Simulation summary

Crystal & System & Method & Remark & LTC at 300 K with the defect modelled solely by its mass difference ΔM [W m⁻¹ K⁻¹] & Lattice thermal conductivity κL at 300 K including only the force-constant perturbation of the defect [W m⁻¹ K⁻¹] \\
\hline
3C-carborundum & Si-site Cr, neutral charge state, spin moment 2 μB, defect density 1×10²⁰ cm⁻³ & PBEsol (partly with r2SCAN force constants) + T-matrix and Boltzmann transport & the same calculation in r2SCAN missed its lab check; leaves out scattering by the defect's spin or reorientation; may not be converged in the phonon mesh; from a small supercell, whose images affect the defect strongly & 325 & 343 \\